Calculated properties

* Cs2MgBrCl3 (Pnma, no. 62): HSEsol magnetization M 0.00 μ_B/atom
* Er2Mg3Sb4 (P-3m1, no. 164): DFT (r2SCAN) (remark: 4f moments left out) magnetization M 0.00 μ_B/atom
* K2NiF4-type potassium tetrafluorocobaltate(II): DFT (r2SCAN) magnetization M 0.00 μ_B/atom
* lithium nickelate (LiNiO2) (Pmmn, no. 59): r²SCAN+U magnetization M 0.00 μ_B/atom